DFT results

Crystal; Space group; System; Theory; Remark; Result
CuSnF₆; R3̄; -; GGA-PBE; -; "density of states within about 0.2 eV of the Fermi level 0.511 states/eV per atom; spin polarisation near the Fermi level -100 %; largest spin moment on one atom 0.757 μB"
B4N3As; P-6m2; on the lattice of B4N3P; HSE; -; theoretical band gap 0.7 eV
CoSBr; -; atomically thin sheet; DFT-LDA; -; work function 5.7 eV
ordered Sn₀.₅Ge₀.₅S; Pmn2₁; strained +1.5% in shear between [001] and [010]; rev-vdW-DF2; -; "hole mass (harmonic mean over directions) 0.334 m_e; energy relative to the unstrained cell 0.388 meV/atom; shear stress 0.358 GPa"
YNi₅; P6/mmm; -; GGA-PBE; -; "density of states within about 0.2 eV of the Fermi level 0.993 states/eV per atom; spin polarisation near the Fermi level -33.36 %; largest spin moment on one atom 0.389 μB"
ordered Hf₀.₇₅Zr₀.₂₅O₂; P4̄m2; -; GGA-PBEsol; -; electron effective mass 0.88 electron masses
Ge8SSe3Te4; Pm; +2.4% uniaxial strain along [010]; GLLB-SC; -; electron effective mass 0.30 electron masses
Ni4Au5Sn3; P3m1; -; LAK; doubtful: the average over energy may be far from the value at the Fermi level itself, and can even change the other way; density of states within about 0.4 eV of the Fermi level 0.468 states/eV per atom